First-principles data

According to PBEsol, platinum incorporated on the iridium sublattice in IrSn2 [Fm-3m] (1 out of 8) has a near-Fermi-level density of states (DOS, window half-width ≈ 0.4 eV) of 0.423 states/eV per atom.
According to HISS, tin incorporated on the gallium sublattice in YPd8Ga4 [C2/m] (1 out of 8) has a near-Fermi-level density of states (DOS, window half-width ≈ 0.4 eV) of 0.317 states/eV per atom.
According to OFR2, a neutral hafnium antisite on the niobium site in Hf3NbC2Si2 [P3m1] (supercell size: 32 atoms) has a near-Fermi-level density of states (DOS, window half-width ≈ 0.4 eV) of 0.384 states/eV per atom.
According to r2SCAN, a neutral tungsten-site vacancy in WCrB [Immm] (supercell size: 30 atoms) has a near-Fermi-level density of states (DOS, window half-width ≈ 0.4 eV) of 0.500 states/eV per atom.
At the r2SCAN level, a neutral hydrogen interstitial defect in Ta2AlC [R3m] (supercell size: 28 atoms) shows a near-Fermi-level density of states (DOS, window half-width ≈ 0.4 eV) of 0.296 states/eV per atom.
At the r2SCAN+D3(BJ)-ATM level, Sr substituting for Ba in BaRhCu2 [R3m] (1 in 8) shows a near-Fermi-level density of states (DOS, window half-width ≈ 0.4 eV) of 0.528 states/eV per atom.
At the HSE06 level, tin incorporated on the gallium sublattice (site 2 of 3) in Mg2CuGa8 [Cmmm] (1 out of 24) shows a near-Fermi-level density of states (DOS, window half-width ≈ 0.4 eV) of 0.317 states/eV per atom.
According to HSEsol, a neutral zirconium-site vacancy (15-fold site) in Zr3IrN [Cmcm] (supercell size: 30 atoms) has a near-Fermi-level density of states (DOS, window half-width ≈ 0.4 eV) of 0.459 states/eV per atom.